We ran r2SCAN meta-GGA on CaPbTi$_2$O$_6$ (Pmm2, #25) (remark: doubtful) and found that its electron band mass is 0.93 m0. We ran DFT (PBEsol) on Mg$_2$ZnO$_3$ (P$\bar{3}$m1, #164) (+2% biaxial strain parallel to (0001), zero out-of-plane strain) and found that its electron band mass is 0.32 m0. We ran r2SCAN meta-GGA on Y$_2$GeSiO$_7$ (Cm, #8) (+3% strain along the [001] axis, no transverse cell relaxation) and found that its electron band mass is 0.48 m0. We ran r2SCAN meta-GGA on Mg$_2$ZrSiO$_6$ (R3, #146) (remark: doubtful) and found that its electron band mass is 1.46 m0.